DFT results

SrMgPd2Hg (I-4m2), at the lattice parameters of SrMgPd2Zn; PBEsol; density of states within about 0.2 eV of the Fermi level: 0.360 states/eV per atom; shear modulus (Hill average): 20.70 GPa; Young's modulus (Hill average): 58.01 GPa; elastic constant C11: 114.2 GPa; elastic constant C12: 71.93 GPa; elastic constant C13: 101.8 GPa
BaSr2Hg4 (Immm); MGGAC; density of states within about 0.2 eV of the Fermi level: 0.809 states/eV per atom
AlB2-type plutonium diboride, +2% [0001] uniaxial strain; LDA (remark: not the ground state); density of states within about 0.2 eV of the Fermi level: 1.823 states/eV per atom; mean Fermi velocity: 1.464 10⁵ m/s; spin polarisation near the Fermi level: 67.02 %; largest spin moment on one atom: 3.539 μB; energy relative to the unstrained cell: 4.688 meV/atom; uniaxial stress, positive in tension: 6.986 GPa
Ni2CuSn (F-43m); r²SCAN; density of states within about 0.2 eV of the Fermi level: 0.532 states/eV per atom; mean Fermi velocity: 6.447 10⁵ m/s
V8CrTa (C2/m); PBEsol; density of states within about 0.2 eV of the Fermi level: 1.467 states/eV per atom; shear modulus (Hill average): 44.76 GPa; Young's modulus (Hill average): 125.1 GPa; Poisson's ratio (Hill average): 0.397; longitudinal speed of sound in a polycrystal: 5.722 km/s; transverse speed of sound in a polycrystal: 2.361 km/s
CsCl-type LaSb (Pm-3m); r²SCAN; density of states within about 0.2 eV of the Fermi level: 0.504 states/eV per atom; mean Fermi velocity: 3.676 10⁵ m/s
NbFe3 (Pm-3m), at the lattice parameters of VFe3; MS-B86bl; density of states within about 0.2 eV of the Fermi level: 0.591 states/eV per atom; mean Fermi velocity: 4.573 10⁵ m/s; spin polarisation near the Fermi level: -39.07 %; largest spin moment on one atom: 0.966 μB
TlKIn2O2 (Cm); r²SCAN; density of states within about 0.2 eV of the Fermi level: 0.088 states/eV per atom
CuFeBi (P4/nmm); LDA; density of states within about 0.2 eV of the Fermi level: 0.406 states/eV per atom; spin polarisation near the Fermi level: -8.92 %; largest spin moment on one atom: 2.471 μB
CuSnBi (R-3m), under 6 GPa pressure; LDA (remark: doubtful); density of states within about 0.2 eV of the Fermi level: 0.371 states/eV per atom
Ag7In (Pmmm), on the lattice of Ag7Al; HSE06; density of states within about 0.2 eV of the Fermi level: 0.218 states/eV per atom
K2Li2CuPdS4 (Cm); BEEF-vdW; density of states within about 0.2 eV of the Fermi level: 0.259 states/eV per atom
Sr4PdAu3 (Pmm2), ε = +1.5% along [001], all other strain components zero; r²SCAN (remark: doubtful); density of states within about 0.2 eV of the Fermi level: 0.473 states/eV per atom
L21 VFe2Al, biaxially strained by -1% in the (001) plane; PBEsol; density of states within about 0.2 eV of the Fermi level: 0.107 states/eV per atom; energy relative to the unstrained cell: 3.598 meV/atom; mean in-plane stress, positive in tension: -5.121 GPa
UAg2Ge2 (I4/mmm); HSE06; density of states within about 0.2 eV of the Fermi level: 0.268 states/eV per atom; spin polarisation near the Fermi level: 29.99 %; largest spin moment on one atom: 2.597 μB
MnRh5 (Cmmm); LAK (remark: doubtful); density of states within about 0.2 eV of the Fermi level: 1.008 states/eV per atom; spin polarisation near the Fermi level: 24.96 %; largest spin moment on one atom: 3.818 μB
Pu (plutonium) (Fddd), biaxially strained by +1.2% in the (010) plane; HISS (remark: doubtful: it relaxed to a cell whose proportions differ from the given one's by over 8%); density of states within about 0.2 eV of the Fermi level: 0.404 states/eV per atom; mean Fermi velocity: 3.661 10⁵ m/s; energy relative to the unstrained cell: 8.541 meV/atom; mean in-plane stress, positive in tension: 6.786 GPa
Co3Ge2S2 (R-3m), [0001]–[1-100] shear strain: +6.75%; PBEsol; density of states within about 0.2 eV of the Fermi level: 0.652 states/eV per atom; spin polarisation near the Fermi level: 10.47 %; largest spin moment on one atom: 0.124 μB; energy relative to the unstrained cell: 14.31 meV/atom; shear stress: 5.028 GPa
NiCu2 (Cmcm); HSE06; density of states within about 0.2 eV of the Fermi level: 0.242 states/eV per atom; shear modulus (Hill average): 60.57 GPa; Young's modulus (Hill average): 160.6 GPa; Poisson's ratio (Hill average): 0.326; longitudinal speed of sound in a polycrystal: 5.095 km/s; transverse speed of sound in a polycrystal: 2.591 km/s
AuCuTe (Cmcm); PBEsol; density of states within about 0.2 eV of the Fermi level: 0.215 states/eV per atom
Zr5Ni4Al (P4/m), +1.6% uniaxial strain along [110]; PBEsol; density of states within about 0.2 eV of the Fermi level: 0.703 states/eV per atom; energy relative to the unstrained cell: 1.517 meV/atom; uniaxial stress, positive in tension: 1.966 GPa
Nb3WAl2C2 (P3m1); LDA; density of states within about 0.2 eV of the Fermi level: 0.376 states/eV per atom
CoTi2Te4 (C2/m); PBEsol; density of states within about 0.2 eV of the Fermi level: 0.712 states/eV per atom
Pt3Cu5 (P4mm); rev-vdW-DF2; density of states within about 0.2 eV of the Fermi level: 0.553 states/eV per atom
V2CoGa (Immm); r²SCAN; density of states within about 0.2 eV of the Fermi level: 0.912 states/eV per atom; mean Fermi velocity: 2.558 10⁵ m/s
Nb4Cu3Rh (Pmmm), at the lattice parameters of Nb4Ir3Rh; r²SCAN+rVV10; density of states within about 0.2 eV of the Fermi level: 0.841 states/eV per atom
Al4N2AsSb (P3m1); r²SCAN; density of states within about 0.2 eV of the Fermi level: 0.257 states/eV per atom
MoCo3Si2 (P4/mmm), at the lattice parameters of MoRu3Si2; LDA; density of states within about 0.2 eV of the Fermi level: 0.962 states/eV per atom; spin polarisation near the Fermi level: 1.87 %; largest spin moment on one atom: 0.535 μB
TiTaCo5Pt (Pmm2); optB86b-vdW; density of states within about 0.2 eV of the Fermi level: 0.929 states/eV per atom
La3Ru2Si3 (C2/m); PBEsol; density of states within about 0.2 eV of the Fermi level: 0.515 states/eV per atom; shear modulus (Hill average): 36.23 GPa; Young's modulus (Hill average): 92.78 GPa; Poisson's ratio (Hill average): 0.280; longitudinal speed of sound in a polycrystal: 4.236 km/s; transverse speed of sound in a polycrystal: 2.340 km/s
Ta6V2Pd (Immm); HSE06; density of states within about 0.2 eV of the Fermi level: 0.637 states/eV per atom
YNiAlGa (Cmc2_1); AM05; density of states within about 0.2 eV of the Fermi level: 0.421 states/eV per atom